| formula | space group | system | theory | remark | result |
|---|---|---|---|---|---|
| Mn2AlSi | I4/mmm | (112) surface | RPBE | - | H adsorption energy (RPBE) -0.39 eV |
| V<sub>2</sub>MoRu(110) surface | Fm-3m, cubic | - | RPBE | - | H adsorption energy (RPBE) -0.702 eV; E<sub>ads</sub> of CO (RPBE) -1.78 eV; RPBE adsorption energy of H relative to that of CO 1.08 eV |
| Ni<sub>5</sub>Pt<sub>2</sub>(711) surface | Cmmm, orthorhombic | - | RPBE | - | H adsorption energy (RPBE) -0.39 eV |
| Pt<sub>2</sub>AuIn<sub>4</sub>(10-11) surface | R-3m, rhombohedral | - | RPBE | - | H adsorption energy (RPBE) 0.05 eV |
| Ta<sub>3</sub>Ge(110) surface | P4<sub>2</sub>/n, tetragonal | - | RPBE | - | H adsorption energy (RPBE) -0.77 eV |
| Pr<sub>2</sub>Mn<sub>3</sub>Cu<sub>9</sub>As<sub>7</sub>(21-31) surface | P-6, hexagonal | - | RPBE | - | H adsorption energy (RPBE) -0.40 eV; S adsorption energy (RPBE) -1.58 eV; RPBE adsorption energy difference E<sub>ads</sub>(H) − E<sub>ads</sub>(S) 1.18 eV |
| ZrNi<sub>2</sub>Si<sub>2</sub>(103) surface | I4/mmm, tetragonal | - | RPBE | - | H adsorption energy (RPBE) -0.02 eV |
| Pd<sub>4</sub>Se | P-42<sub>1</sub>c, tetragonal | - | RPBE | - | H adsorption energy (RPBE) -0.39 eV; E<sub>ads</sub> of OH (RPBE) 0.61 eV; RPBE adsorption energy of H relative to that of OH -1.00 eV |
| Ti<sub>2</sub>Sn(11-20) surface | P6<sub>3</sub>/mmc, hexagonal | - | RPBE | - | H adsorption energy (RPBE) -1.07 eV |
| Cu2HgSnSe3S | Cm | (001) surface | RPBE | relaxed again to a volume 9% larger than its try's | H adsorption energy (RPBE) 0.57 eV |
| ErZn<sub>12</sub>(101) surface | I4/mmm, tetragonal | - | RPBE | relaxed again to a volume 9% larger than its try's | H adsorption energy (RPBE) 0.08 eV |
| epsilon-Ti<sub>2</sub>N(110) surface | P4<sub>2</sub>/mnm, tetragonal | - | RPBE | - | H adsorption energy (RPBE) -1.092 eV |
| Pd<sub>15</sub>AgSn<sub>4</sub>(115) surface | P4/mmm, tetragonal | - | RPBE | - | H adsorption energy (RPBE) -0.41 eV; E<sub>ads</sub> of OH (RPBE) 0.83 eV; RPBE adsorption energy of H relative to that of OH -1.24 eV |
| ZnBe<sub>2</sub>S<sub>3</sub>(010) surface | Fdd2, orthorhombic | - | RPBE | - | H adsorption energy (RPBE) 1.79 eV |
| Mn<sub>13</sub>Ge<sub>2</sub>(001) surface | P-1, triclinic | - | RPBE | relaxed again to a b axis 13% shorter than its try's | H adsorption energy (RPBE) -0.54 eV; E<sub>ads</sub> of OH (RPBE) -1.15 eV; RPBE adsorption energy of H relative to that of OH 0.61 eV |
| Y<sub>3</sub>AsS<sub>2</sub>(01-12) surface | P-3m1, trigonal | - | RPBE | - | H adsorption energy (RPBE) 0.12 eV; E<sub>ads</sub> of OH (RPBE) -1.36 eV; RPBE adsorption energy of H relative to that of OH 1.48 eV |
| Ti<sub>5</sub>Te<sub>4</sub>(110) surface | I4/m, tetragonal | - | RPBE | - | H adsorption energy (RPBE) -0.47 eV |
| Cu<sub>5</sub>As<sub>2</sub>(110) surface | Ibam, orthorhombic | - | RPBE | - | H adsorption energy (RPBE) 0.01 eV; E<sub>ads</sub> of OH (RPBE) 0.37 eV; RPBE adsorption energy of H relative to that of OH -0.36 eV |
| SrCu<sub>5</sub>P<sub>3</sub> | Cmcm, orthorhombic | - | RPBE | −0.35 eV and −0.19 eV on other faces | H adsorption energy (RPBE) 0.087 eV |
| Mg2HfIn3 | P4/mmm | (001) surface | RPBE | - | H adsorption energy (RPBE) -0.43 eV; O adsorption energy (RPBE) -1.92 eV; RPBE adsorption energy difference E<sub>ads</sub>(H) − E<sub>ads</sub>(O) 1.49 eV |
| Pd<sub>7</sub>B<sub>3</sub>(10-10) surface | P6<sub>3</sub>mc, hexagonal | - | RPBE | - | H adsorption energy (RPBE) -0.09 eV; E<sub>ads</sub> of OH (RPBE) -0.29 eV; RPBE adsorption energy of H relative to that of OH 0.20 eV |
| Sc3AlN | Pm-3m | (100) surface | RPBE | - | H adsorption energy (RPBE) -0.82 eV; N adsorption energy (RPBE) -2.89 eV; RPBE adsorption energy difference E<sub>ads</sub>(H) − E<sub>ads</sub>(N) 2.071 eV |
| Ti<sub>4</sub>GaSi<sub>7</sub>(116) surface | I-4m2, tetragonal | - | RPBE | - | H adsorption energy (RPBE) -0.14 eV; E<sub>ads</sub> of OH (RPBE) -0.911 eV; RPBE adsorption energy of H relative to that of OH 0.77 eV |
| LaCu<sub>5</sub>Sn(011) surface | Pnma, orthorhombic | - | RPBE | - | H adsorption energy (RPBE) -0.30 eV; O adsorption energy (RPBE) -0.89 eV; RPBE adsorption energy difference E<sub>ads</sub>(H) − E<sub>ads</sub>(O) 0.58 eV |
| Rh<sub>2</sub>CdGe(110) surface | Fm-3m, cubic | slab: large | RPBE | - | H adsorption energy (RPBE) -0.316 eV |
| PdZnIn(101) surface | Pnma, orthorhombic | - | RPBE | relaxed again to a volume 10% larger than its try's | H adsorption energy (RPBE) 0.24 eV; E<sub>ads</sub> of OH (RPBE) 0.03 eV; RPBE adsorption energy of H relative to that of OH 0.21 eV |
| famatinite-type Cu<sub>3</sub>AsSe<sub>4</sub>(102) surface | - | - | RPBE | - | H adsorption energy (RPBE) -0.17 eV; E<sub>ads</sub> of CH<sub>3</sub> (RPBE) 0.53 eV; RPBE adsorption energy of H relative to that of CH<sub>3</sub> -0.70 eV |
| Ca<sub>2</sub>Pd<sub>2</sub>Ga(11-1) surface | C2/c, monoclinic | - | RPBE | - | H adsorption energy (RPBE) -0.37 eV |
| Y<sub>3</sub>Co(010) surface | Pnma, orthorhombic | - | RPBE | - | H adsorption energy (RPBE) -0.96 eV |
| PrAuGe | P63mc | (10-12) surface | RPBE | - | H adsorption energy (RPBE) -0.53 eV; E<sub>ads</sub> of CO (RPBE) -0.64 eV; RPBE adsorption energy of H relative to that of CO 0.11 eV |
| Mn3Pd7 | C2/m | (510) surface | RPBE | - | H adsorption energy (RPBE) -0.33 eV |
| MnRu4Ga3 | I4/mmm | (114) surface | RPBE | - | H adsorption energy (RPBE) -0.566 eV |